Calculated properties

At the PBEsol level, Ca1 Ir1 La2 (R3m) shows a Θ<sub>D</sub> (elastic) of 141.2 K.
At the PBEsol level, Cu1 Mg1 Pd2 (Fm-3m) shows a Θ<sub>D</sub> (elastic) of 342.6 K.
According to PBEsol, Br3 Cl2 In5 (C2/m) has a Θ<sub>D</sub> (elastic) of 116.5 K.
According to HSE06, EuInAlGe2 (P3m1) has a Θ<sub>D</sub> (elastic) of 265.8 K.